Formula & Space group & System & Functional & Remark & Result \\
\hline
orthorhombic iridium monosilicide & Pnma, no. 62 & 0.2 at.% Si-rich & PBEsol + transition-state theory with r2SCAN vibrations & the same calculation in r2SCAN missed its lab check on diffusion in compounds; the perfect crystal would probably distort at 0 K; the crystal distorts easily, so it may depend on the cell; may not be converged with the cell's size; a lower path may exist & activation energy for net-transport (not tracer) diffusion of Si along the b axis at 300 °C 1.89 eV; log₁₀ of the b-axis Si diffusivity for net mass transport (not the tracer diffusivity) in cm²/s at 100 °C -30.1; log₁₀ of the b-axis Si diffusivity for net mass transport (not the tracer diffusivity) in cm²/s at 300 °C -21.2; log₁₀ of the b-axis Si diffusivity for net mass transport (not the tracer diffusivity) in cm²/s at 400 °C -18.7 \\
orthorhombic hafnium disilicide & Cmcm, no. 63 & 0.2 at.% Hf-rich & RPBE + transition-state theory with r2SCAN vibrations & the same calculation in r2SCAN missed its lab check on diffusion in compounds; a lower path may exist & activation energy for net-transport (not tracer) diffusion of Si along the a axis at 300 °C 1.36 eV; lg D of Si parallel to a at 100 °C, mass-transport diffusivity rather than tracer diffusivity, D in cm² s⁻¹ -21.7; lg D of Si parallel to a at 300 °C, mass-transport diffusivity rather than tracer diffusivity, D in cm² s⁻¹ -15.3; lg D of Si parallel to a at 400 °C, mass-transport diffusivity rather than tracer diffusivity, D in cm² s⁻¹ -13.5 \\
CoSi2 & Fm-3m & 0.2 at.% excess Co & RPBE + transition-state theory with r2SCAN vibrations & the same calculation in r2SCAN missed its lab check on diffusion in compounds; a lower path may exist & Ea of the net-transport (non-tracer) diffusivity of Si at 300 °C 3.38 eV \\
tetragonal pentatungsten trisilicide & I4/mcm, no. 140 & 0.2 at.% Si-rich & RPBE + transition-state theory with r2SCAN vibrations & the same calculation in r2SCAN missed its lab check on diffusion in compounds; leaves out a mechanism that could be faster; a lower path may exist & Ea of Si net-transport diffusivity (not tracer) at 300 °C, ∥ c 2.22 eV; log₁₀(Dc / cm² s⁻¹) for net Si transport at 100 °C (non-tracer) -30.9; log₁₀(Dc / cm² s⁻¹) for net Si transport at 300 °C (non-tracer) -20.4; log₁₀(Dc / cm² s⁻¹) for net Si transport at 400 °C (non-tracer) -17.5 \\
orthorhombic rhodium silicide & Pnma, no. 62 & no deviation from stoichiometry & r2SCAN + transition-state theory with r2SCAN vibrations & this method missed its lab check on diffusion in compounds; a lower path may exist & activation energy for net-transport (not tracer) diffusion of Si along the a axis at 300 °C 3.83 eV; lg D of Si parallel to a at 100 °C, mass-transport diffusivity rather than tracer diffusivity, D in cm² s⁻¹ -52.3; lg D of Si parallel to a at 300 °C, mass-transport diffusivity rather than tracer diffusivity, D in cm² s⁻¹ -34.2; lg D of Si parallel to a at 400 °C, mass-transport diffusivity rather than tracer diffusivity, D in cm² s⁻¹ -29.2; pre-exponential factor of the net-transport (not tracer) diffusion coefficient of Si along a 0.3 cm²/s; a-axis diffusion activation volume of Si for net transport, not tracer diffusion 1.03 atomic volumes \\
tetragonal dihafnium silicide & I4/mcm, no. 140 & no deviation from stoichiometry & r2SCAN + transition-state theory with r2SCAN vibrations & this method missed its lab check on diffusion in compounds; a lower path may exist & Ea of Si net-transport diffusivity (not tracer) at 300 °C, ∥ c 4.38 eV; log₁₀(Dc / cm² s⁻¹) for net Si transport at 100 °C (non-tracer) -59.2; log₁₀(Dc / cm² s⁻¹) for net Si transport at 300 °C (non-tracer) -38.6; log₁₀(Dc / cm² s⁻¹) for net Si transport at 400 °C (non-tracer) -32.8; frequency factor D0 for net transport of silicon along c, as distinct from tracer diffusion 0.9 cm²/s; c-axis diffusion activation volume of Si for net transport, not tracer diffusion 0.55 atomic volumes \\
hexagonal palladium silicide & P-62m, no. 189 & 0.2 at.% Si-rich & RPBE + transition-state theory with r2SCAN vibrations & the same calculation in r2SCAN missed its lab check on diffusion in compounds; a lower path may exist; the crystal distorts easily, so it may depend on the cell & Ea of Si net-transport diffusivity (not tracer) at 300 °C, ⊥ c 2.12 eV \\
TiSi2 & Cmcm & stoichiometric crystal & RPBE + transition-state theory with r2SCAN vibrations & the same calculation in r2SCAN missed its lab check on diffusion in compounds; leaves out a mechanism that could be faster; a lower path may exist & activation energy for net-transport (not tracer) diffusion of Si along the a axis at 300 °C 1.60 eV; lg D of Si parallel to a at 100 °C, mass-transport diffusivity rather than tracer diffusivity, D in cm² s⁻¹ -23.0; lg D of Si parallel to a at 300 °C, mass-transport diffusivity rather than tracer diffusivity, D in cm² s⁻¹ -15.4; lg D of Si parallel to a at 400 °C, mass-transport diffusivity rather than tracer diffusivity, D in cm² s⁻¹ -13.3 \\
orthorhombic yttrium monosilicide & Cmcm, no. 63 & 0.2 at.% Y-rich & RPBE + transition-state theory with r2SCAN vibrations & the same calculation in r2SCAN missed its lab check on diffusion in compounds; a lower path may exist & activation energy for net-transport (not tracer) diffusion of Si along the b axis at 300 °C 3.79 eV; log₁₀ of the b-axis Si diffusivity for net mass transport (not the tracer diffusivity) in cm²/s at 100 °C -52.7; log₁₀ of the b-axis Si diffusivity for net mass transport (not the tracer diffusivity) in cm²/s at 300 °C -34.7; log₁₀ of the b-axis Si diffusivity for net mass transport (not the tracer diffusivity) in cm²/s at 400 °C -29.8 \\
CaSi & Cmcm & 0.2 at.% excess Si & r2SCAN + transition-state theory with r2SCAN vibrations & this method missed its lab check on diffusion in compounds; a lower path may exist; uses lower magnetic states in which it wasn't relaxed & Ea of Si net-transport diffusivity (not tracer) at 300 °C, ∥ c 0.85 eV; log₁₀(Dc / cm² s⁻¹) for net Si transport at 100 °C (non-tracer) -18.2; log₁₀(Dc / cm² s⁻¹) for net Si transport at 300 °C (non-tracer) -14.2; log₁₀(Dc / cm² s⁻¹) for net Si transport at 400 °C (non-tracer) -13.1; frequency factor D0 for net transport of silicon along c, as distinct from tracer diffusion 2e-07 cm²/s; c-axis diffusion activation volume of Si for net transport, not tracer diffusion 0.96 atomic volumes \\
orthorhombic Rh2 Si1 & Pnma, no. 62 & no deviation from stoichiometry & RPBE + transition-state theory with r2SCAN vibrations & the same calculation in r2SCAN missed its lab check on diffusion in compounds; a lower path may exist & activation energy for net-transport (not tracer) diffusion of Si along the b axis at 300 °C 3.56 eV; log₁₀ of the b-axis Si diffusivity for net mass transport (not the tracer diffusivity) in cm²/s at 100 °C -48.5; log₁₀ of the b-axis Si diffusivity for net mass transport (not the tracer diffusivity) in cm²/s at 300 °C -31.7; log₁₀ of the b-axis Si diffusivity for net mass transport (not the tracer diffusivity) in cm²/s at 400 °C -27.1 \\
orthorhombic hafnium monosilicide & Pnma, no. 62 & 0.2 at.% Hf-rich & RPBE + transition-state theory with r2SCAN vibrations & the same calculation in r2SCAN missed its lab check on diffusion in compounds; a lower path may exist & activation energy for net-transport (not tracer) diffusion of Si along the b axis at 300 °C 0.88 eV; log₁₀ of the b-axis Si diffusivity for net mass transport (not the tracer diffusivity) in cm²/s at 100 °C -16.4; log₁₀ of the b-axis Si diffusivity for net mass transport (not the tracer diffusivity) in cm²/s at 300 °C -12.1; log₁₀ of the b-axis Si diffusivity for net mass transport (not the tracer diffusivity) in cm²/s at 400 °C -10.9 \\
tetragonal ditantalum silicide & I4/mcm, no. 140 & 0.2 at.% Si-rich & RPBE + transition-state theory with r2SCAN vibrations & the same calculation in r2SCAN missed its lab check on diffusion in compounds; a lower path may exist & Ea of Si net-transport diffusivity (not tracer) at 300 °C, ⊥ c 4.48 eV; log10 D of Si (D in cm²/s, net transport, not tracer) at 100 °C, perpendicular to the c axis -65.9; log10 D of Si (D in cm²/s, net transport, not tracer) at 300 °C, perpendicular to the c axis -44.8; log10 D of Si (D in cm²/s, net transport, not tracer) at 400 °C, perpendicular to the c axis -38.9 \\
LuSi & Cmcm & stoichiometric crystal & PBEsol + transition-state theory with r2SCAN vibrations & the same calculation in r2SCAN missed its lab check on diffusion in compounds; a lower path may exist & Ea of Si net-transport diffusivity (not tracer) at 300 °C, ∥ c 3.03 eV; log₁₀(Dc / cm² s⁻¹) for net Si transport at 100 °C (non-tracer) -41.9; log₁₀(Dc / cm² s⁻¹) for net Si transport at 300 °C (non-tracer) -27.6; log₁₀(Dc / cm² s⁻¹) for net Si transport at 400 °C (non-tracer) -23.7 \\
TiSi & Pnma & stoichiometric crystal & PBEsol + transition-state theory with r2SCAN vibrations & the same calculation in r2SCAN missed its lab check on diffusion in compounds; leaves out a mechanism that could be faster; a lower path may exist & Ea of Si net-transport diffusivity (not tracer) at 300 °C, ∥ c 5.20 eV; log₁₀(Dc / cm² s⁻¹) for net Si transport at 100 °C (non-tracer) -69.9; log₁₀(Dc / cm² s⁻¹) for net Si transport at 300 °C (non-tracer) -45.4; log₁₀(Dc / cm² s⁻¹) for net Si transport at 400 °C (non-tracer) -38.6 \\
orthorhombic palladium monosilicide & Pnma, no. 62 & 0.2 at.% Pd-rich & r2SCAN + transition-state theory with r2SCAN vibrations & this method missed its lab check on diffusion in compounds; a lower path may exist & activation energy for net-transport (not tracer) diffusion of Si along the a axis at 300 °C 1.09 eV; lg D of Si parallel to a at 100 °C, mass-transport diffusivity rather than tracer diffusivity, D in cm² s⁻¹ -18.3; lg D of Si parallel to a at 300 °C, mass-transport diffusivity rather than tracer diffusivity, D in cm² s⁻¹ -13.1; lg D of Si parallel to a at 400 °C, mass-transport diffusivity rather than tracer diffusivity, D in cm² s⁻¹ -11.7; pre-exponential factor of the net-transport (not tracer) diffusion coefficient of Si along a 0.0003 cm²/s; a-axis diffusion activation volume of Si for net transport, not tracer diffusion 0.37 atomic volumes \\